DFT results

## ZnSnF6 (zinc hexafluorostannate) (R-3, rhombohedral), -3% equibiaxial strain in (0001)
r2SCAN results
strain normal to the (0001) plane: 1.917 %

## HgGa4P4Se (R3m, rhombohedral), +0.75% equibiaxial strain in (0001)
HSE06 results
strain normal to the (0001) plane: -0.346 %

## CdAlSbSe (R3m), -1.2% biaxial strain in the (0001) plane
r2SCAN results
strain normal to the (0001) plane: 0.775 %

## CsNdS2 (P6_3/mmc, hexagonal), -1.5% equibiaxial strain in (0001)
PBEsol results
strain normal to the (0001) plane: 0.988 %

## B3PAsSb (P3m1, trigonal), -2.25% equibiaxial strain in (0001)
r2SCAN results
strain normal to the (0001) plane: 0.533 %

## NaGaO2 (sodium metagallate) (R-3m, rhombohedral), +2% equibiaxial strain in (0001)
r2SCAN results
strain normal to the (0001) plane: -0.923 %

## ZrS2 (zirconium disulphide) (P6_3mc, hexagonal), -4.5% equibiaxial strain in (0001)
HSE06+D3 results
strain normal to the (0001) plane: 1.885 %

## MgZn2S2Se (P3m1), -1% biaxial strain in the (0001) plane
PBEsol results
strain normal to the (0001) plane: 0.710 %

## Sr3Ti2ZrO9 (P-3m1), +2.4% biaxial strain in the (0001) plane
r2SCAN results
strain normal to the (0001) plane: -1.623 %

## NiAs-type AuSn, +2.4% equibiaxial strain in (0001)
r2SCAN results
strain normal to the (0001) plane: -1.344 %

## NaIrTe2 (P6_3/mmc, hexagonal), +1.5% equibiaxial strain in (0001)
HSE06 results
strain normal to the (0001) plane: -1.312 %

## InGaAl4P6 (P3m1, trigonal), -1% equibiaxial strain in (0001)
r2SCAN results
strain normal to the (0001) plane: 0.512 %

## ordered GaSe0.5S0.5 (R3m, rhombohedral), +2% equibiaxial strain in (0001)
r2SCAN+D3(BJ) results
strain normal to the (0001) plane: -1.289 %

## ZrPtSSe3 (P3m1), +0.75% biaxial strain in the (0001) plane
r2SCAN+D3(BJ) results
strain normal to the (0001) plane: -0.643 %

## Sr2CaO3 (P-3m1, trigonal), -1% equibiaxial strain in (0001)
r2SCAN results
strain normal to the (0001) plane: 0.638 %

## ScSnIO6 (P312, trigonal), +1.2% equibiaxial strain in (0001)
r2SCAN results
strain normal to the (0001) plane: -1.347 %